Q: What does r2SCAN give for the (101) surface of ZnIn4Ga (I422) (ending in half a plane of Ga over In)?
A: The Δz of surface Ga (positive away from the slab center) is -0.42 Å.

Q: What does r2SCAN give for the (110) surface of delta′-LiAl3 (Pm-3m) (ending in half a plane of Al over LiAl)?
A: The Δz of surface Al (positive away from the slab center) is -0.18 Å.

Q: What does r²SCAN+U give for CoF₃ (31-1) (C2/c) (2 F termination above F)?
A: The Δz of surface F (positive away from the slab center) is 0.44 Å.

Task: estimate the r2SCAN result for the (100) surface of KH (Fm-3m) (ending in KH over KH).
Answer: Δz of surface K (positive away from the slab center) -0.02 Å and Δz of surface H (positive away from the slab center) -0.04 Å

Q: What does r2SCAN give for the (150) surface of TlFe2S2 (Cmcm) (ending in S over TlFe2)?
A: The Δz of surface S (positive away from the slab center) is 0.00 Å.

Q: What does r2SCAN give for LaB₂O₄Cl (010) (P-1) (Cl termination above La, O and O)?
A: The Δz of surface Cl (positive away from the slab center) is 0.35 Å.

Q: What does r2SCAN give for InNaGe₂O₆ pyroxene (110) (O termination above InO)?
A: The Δz of surface O (positive away from the slab center) is 0.13 Å.

Q: What does r2SCAN give for SnPtTe (100) (Pca2₁) (SnTe termination above 2 Pt)?
A: The Δz of surface Te (positive away from the slab center) is 0.06 Å and the Δz of surface Sn (positive away from the slab center) is -0.28 Å.

Task: estimate the r²SCAN+U result for cubic double perovskite NbCrSr₂O₆ (110) (a half layer of O termination above Sr₂CrNbO₂).
Answer: Δz of surface O (positive away from the slab center) -0.33 Å

Task: estimate the r2SCAN result for AuPt₂IrBa₈ (001) (Cmmm) (a half layer of Ba₂Au termination above Pt).
Answer: Δz of surface Au (positive away from the slab center) -0.15 Å and Δz of surface Ba (positive away from the slab center) -0.28 Å

Task: estimate the r2SCAN result for the (010) surface of CaPdSi (P21/c) (ending in CaPdSi over CaPdSi).
Answer: Δz of surface Ca (positive away from the slab center) 0.04 Å, Δz of surface Si (positive away from the slab center) -0.09 Å and Δz of surface Pd (positive away from the slab center) -0.14 Å

Q: What does r2SCAN give for Cr₂Sm₂C₃ (100) (C2/m) (a half layer of C termination above Sm)?
A: The Δz of surface C (positive away from the slab center) is -0.27 Å.

Task: estimate the r2SCAN result for CdPt₂Ce₂ (201) (P4/mbm) (a half layer of Cd termination above Ce).
Answer: Δz of surface Cd (positive away from the slab center) -0.31 Å

Q: What does r²SCAN+rVV10 give for CdRbBr₃ (011) (Pnma) (Br termination above Cd)?
A: The Δz of surface Br (positive away from the slab center) is 0.36 Å.

Task: estimate the r2SCAN result for FeSiB (11-1) (C2/m) (Si termination above B).
Answer: Δz of surface Si (positive away from the slab center) 0.00 Å

Task: estimate the r2SCAN result for the (111) surface of Co (Fm-3m) (ending in Co over Co).
Answer: Δz of surface Co (positive away from the slab center) -0.07 Å